| compound | space group | system | functional | DOS within ~0.4 eV of E<sub>F</sub> [states/eV per atom] | spin polarisation in the vicinity of the Fermi level [%] | net spin magnetization integrated over the cell [μB] | largest local spin magnetic moment μ<sub>spin</sub> [μB] |
|---|---|---|---|---|---|---|---|
| MnFe5PtPd | Amm2 | Ir substituting for Pt, 1 in 4 | PBEsol | 0.966 | -22.40 | 69.94 | 3.240 |